First-principles data

At the rev-vdW-DF2 level, CHNH surface species on an Al3Ta(110) slab with aluminum termination shows a d(C_ads–Al_surf), shortest of 2.04 Å, a d(N_ads–Al_surf), shortest of 1.98 Å, a d(C–H) in the adsorbate of 1.10 Å, a d(C–N) in the adsorbate of 1.30 Å and a d(N–H) in the adsorbate of 1.03 Å.
At the DFT-r2SCAN level, the (111) lamella of four hexagonal-stacked layers in AlN (aluminum nitride) [No. 216] (both boundaries taken together, periodic images 55 Å apart) (remark: not checked against measurements) shows a computed bandgap of the fault-free crystal of 3.943 eV.
At the DFT-PBEsol level, a 3-atom Ti cluster on TiN(111), with a full layer of NH in the places of the next N (lowest form found, including any reaction with the surface) (remark: the same calculation in r2SCAN+rVV10 missed its lab check; it reacts with the surface, and a lower structure may well be missing; an idealized termination) shows a binding energy per atom relative to isolated adatoms (positive = bound) of 1.54 eV, a formation energy per atom with respect to bulk metal of -1.31 eV and a binding energy per atom relative to free atoms (positive = bound) of 7.13 eV.
At the PBE0-D4//rev-vdW-DF2 level, solid Ba(C13H25N2)2 (C13H25N2 has SMILES CC(=CC(C)=NC(C)(C)C)[N-]C(C)(C)C) (molecular crystal, space group P21/c, 4 formula units per primitive cell) (remark: the same calculation in rev-vdW-DF2 missed its lab check on differences between like compounds) shows a static-lattice sublimation energy of 126.8 kJ/mol, a Δ_subH at 298 K (approximated by static Δ_subE − 2RT) of 121.8 kJ/mol and a van der Waals (D4) contribution to the static-lattice sublimation energy of 156.5 kJ/mol.
According to r2SCAN ΔSCF on r2SCAN+rVV10 geometries, a Hf atom (bonded to 4 Cl, and to 2 F of the surface) of intact adsorbed HfCl4 on fluorinated monoclinic HfO2(-111), with 18.3 F per nm² (coverage 0.76 per nm²) (remark: not checked against measurements; the surface is metastable, as it has a lower form; partly dissociated, with a bond stretched by over 18%; a bond of the surface opens; less sure for a transition metal in a compound) has a ΔBE(Hf 4f7/2) vs. gas-phase HfCl4 (reference Hf bonded to 4 Cl) of -0.61 eV, an initial-state part of BE(Hf 4f7/2) − BE(4f7/2 of Hf bonded to 4 Cl in HfCl4 gas) of 0.29 eV and a core-hole screening part of the Hf 4f7/2 CLS relative to Hf coordinated to 4 Cl in an isolated HfCl4 molecule of -0.90 eV.
At the RPBE//r2SCAN+rVV10 level, the reaction O-Hf(NMe2)3* + H2O → O-Hf(NMe2)2(OH)* + HNMe2 (co-reactant's ligand exchange; following O-H* + Hf(NMe2)4 → O-Hf(NMe2)3* + HNMe2; the grafted Hf is bonded to two O and one OH of the surface) on hydroxylated monoclinic ZrO2(001), with 7.5 bridging OH per nm² (1.07 nm² cell) (remark: r2SCAN+rVV10 missed its lab check on barriers) shows an Ea (relative to an intermediate) of 0.34 eV, an apparent activation energy (TS relative to the separated reactants) of -0.11 eV, a reverse barrier from an intermediate of 0.64 eV and an Ea,overall incl. desorption (largest energy increase from any state to a later one) of 0.34 eV.
At the r2SCAN+rVV10 level, the band of the antisymmetric C-H stretch of CH3 bonded to C (2 modes per cell) at the reacting site after the step O-H* + Si(nPr)Cl3 → O-Si(nPr)Cl2* + HCl on a-SiO2 (4.1 OH/nm²) (1.5 nm² per periodic cell) (remark: one small patch, and a learned potential made the glass; the product may have lower forms) shows an average interatomic distance in the bonds that stretch of 1.093 Å and a bond-projected interatomic force constant in Cartesian coordinates of 29.9 eV/Å².
At the DFT-r2SCAN level, Ba on C's site in 3C-SiC [F-43m] shows a shortest Ba–Si separation, defect charge +4 of 2.72 Å, an off-center distance of the Ba dopant, charge state +4 of 0.08 Å, a shortest Ba–Si separation, defect charge +3 of 2.74 Å, an off-center distance of the Ba dopant, charge state +3 of 0.07 Å, a shortest Ba–Si separation, defect charge +2 of 2.75 Å and an off-center distance of the Ba dopant, charge state +2 of 0.06 Å.
At the optB88-vdW//rev-vdW-DF2 level, Al(2,4-pentanedionato)(CH3)2 adsorbed on the (211) face of Rh (acac: acetylacetonate) (remark: the same calculation in rev-vdW-DF2 missed its lab check; some starts fell apart, so it may be short-lived) shows an adsorption energy E_ads (negative = bound) of -2.16 eV and a ΔEf [Al(s), CH4(g), H2O(g), H2(g) reference] of 2.15 eV.
According to scalar-relativistic r2SCAN, the isolated neutral Pd–Cs diatomic system (pair energy minus the sum of the isolated-atom energies, lowest state found) (remark: not checked against measurements) has an E_int at R = 0.35 Å of 9258.5 eV, an E_int at R = 0.4 Å of 6431.1 eV, an E_int at R = 0.45 Å of 4656.0 eV, an E_int at R = 0.5 Å of 3450.6 eV, an E_int at R = 0.6 Å of 1949.9 eV and an E_int at R = 0.7 Å of 1131.9 eV.
According to r2SCAN+rVV10//rev-vdW-DF2, the surface reaction TiI4* + AlI2* → AlI3* + TiI3* on the Al-terminated γ-TiAl(110) surface (remark: the same calculation in rev-vdW-DF2 missed its lab check; the energy of spin polarization is rev-vdW-DF2's; an adsorbed state has a lower form, perhaps behind a barrier; the path may rise further; a lower minimum lies just before the saddle; only an estimate, as no saddle converged; the slab's lower magnetic state isn't used; a reactant or product has no intact minimum; further bonds break past the saddle) has an activation energy relative to the separately adsorbed reactants of 0.03 eV.
At the r2SCAN-D4//ωB97X-D3(BJ) level, the gas-phase reaction HfCpCl3 + SiF(OH)(OSiH3)2 → Hf(OSiF(OSiH3)2)CpCl2 + HCl (second reactant: a molecular model of a silanol beside a fluoride; surface modeled: silica) (remark: not checked against measurements) shows a molar reaction enthalpy ΔrH at T = 298 K of -5.5 kJ/mol.